crystal, case, functional, remark, ρ [g/cm³], effective phonon frequency of the polar modes [cm-1]
tetragonal (P42/nmc) ZrO2 with uncompensated O vacancies on 1.56% of the O sites, "in its most stable orientation for a coherent match to the (001) plane of the polar polymorph under +2% biaxial strain, Zr32O63 supercell", r²SCAN+rVV10, "the tetragonal cell is distorted, and is tetragonal only on average", 5.786, 356